Compound	Symmetry	System	Method	Remark	Result	measured
cubic MoMnFeAl	F-43m	-	DFT (PBEsol)	without LO-TO splitting	ω_max(Γ) 362 cm^-1	-
monoclinic In2AlAs3	C2	(100)-oriented surface, 12.6 Å film	hybrid DFT (HSE06)	-	electron affinity 3.9 eV	-
hexagonal Y6GaAs2	P-62m	(10-10)-oriented surface, 13.6 Å film	DFT (r2SCAN)	-	surface formation energy 0.7 J m⁻²	-
monoclinic Ca2GaAl2	C2/m	-	rMS-RPBEl	-	DOS within ~0.4 eV of E_F 0.423 states/eV per atom	-
wurtzite MgSe	P63mc	Ir substituting for Mg, 2.78% Ir	hybrid DFT (HSE06)	-	calculated largest eigenvalue gap in the neighborhood of the Fermi level 2.112 eV; calculated E_LUMO − E_HOMO 2.112 eV; total magnetization of the cell 3 Bohr magnetons; largest on-site spin moment 1.808 Bohr magnetons	undoped MgSe (zinc blende, F-43m): band gap 4.05 eV (300 K)
AgCuAl	I4mm	-	EAM (force field)	doubtful: it relaxed to a cell whose proportions differ from the given one's by over 8%	average volume per atom 16 Å³ per atom	-
Ca3TaN3	Cmcm	neutral Ar interstitial, 28-atom cell, from the pure elements	vdW-DF3-opt1	doubtful: it includes the strain energy of another functional's geometry	energy of formation 4.1 eV	-
orthorhombic AcBr2I	Cmcm	neutral Br monovacancy (VBr), 24-atom cell, from the pure elements	SCAN	doubtful: it includes the strain energy of another functional's geometry	energy of formation 4.0 eV	-
monoclinic SbSe	C2/m	two-dimensional (2D) nanosheet, 1 layer	HSE06+D3(BJ)	-	valence band maximum below the vacuum level 4.9 eV	-
cubic Ti6ZnBi	Pm-3	Mg-for-Bi substitution (MgBi), 1 in 4	DFT (PBEsol)	doubtful: the average over energy may be far from the value at the Fermi level itself, and can even change the other way	DOS within ~0.4 eV of E_F 1.355 states/eV per atom	-
trigonal NiCuSn2	P-3m1	Al-for-Sn substitution (AlSn), 1 in 18	HISS	-	DOS within ~0.4 eV of E_F 0.276 states/eV per atom	-
bridgmanite (MgSiO3)	-	Br-for-O substitution (BrO) (4-fold site), 1 in 24	hybrid DFT (HSE06)	-	cell length a 4.951 Å; unit-cell parameter b 7.312 Å; cell parameter along the c axis 4.803 Å; average distance from the dopant site to its 4 nearest neighbors 2.318 Å; volumetric strain based on volume per atom 7.564 %	-
tetragonal Ir3Co5	I4/mmm	-	DFT (r2SCAN)	-	cell length a 5.270 Å; cell parameter along the c axis 7.207 Å	-
Sr3Zn2Sn4	-	(110)-oriented film, about 9 Å thick (on the ordered crystal's own axes)	DFT (LDA)	-	DOS within ~0.2 eV of E_F 0.512 states/eV per atom	-
rhombohedral Pb2CdSnSe4	R3m	(11-20)-oriented surface, 8.4 Å film	DFT (r2SCAN)	-	valence band maximum below the vacuum level 4.8 eV	-
tetragonal CaGa2Al2	P4/nmm	-	DFT (r2SCAN)	-	DOS within ~0.2 eV of E_F 0.197 states/eV per atom	-
trigonal YPd3AuB	P-31m	neutral B interstitial (B_i), 36-atom cell	DFT (r2SCAN)	-	DOS within ~0.4 eV of E_F 0.378 states/eV per atom	-
MnGa2S3Te	P1	Zn substituting for Ga (site 1 of 2), 1 in 10	SOGGA	-	total magnetization of the cell 24 Bohr magnetons; largest on-site spin moment 4.183 Bohr magnetons	-
trigonal Ge2As2Te5	P-3m1	Mo-for-Ge substitution (MoGe), 1 in 8	PBEsol+DMFT	-	largest long-lived d-shell local moment in the paramagnetic state 2.689 Bohr magnetons; largest instantaneous d-shell magnetic moment 2.985 Bohr magnetons	-
MgLa2Y	I-4m2	-	HISS	-	DOS within ~0.2 eV of E_F 1.183 states/eV per atom; Fermi velocity averaged over the Fermi surface 2.873 10⁵ m/s	-
LaAgSeTe	P21/c	Co substituting for Ag, 25% Co	DFT (PBEsol)	-	calculated E_LUMO − E_HOMO 0.000 eV	-
tetragonal SrScAs	I4/mmm	-	hybrid DFT (HSE06)	-	calculated band gap 0.0 eV	-
orthorhombic ZnGeN2	Pna21	-	vdW-DF-cx	doubtful: it includes the strain energy of another functional's geometry	formation energy per atom -0.4 eV/atom	-
tetragonal LaZnPO	P4/nmm	(101)-oriented surface, 7.3 Å film	HSEsol+SOC	-	calculated direct band gap 1.940 eV	bulk LaZnPO (P4/nmm): band gap 1.5 eV (approximate)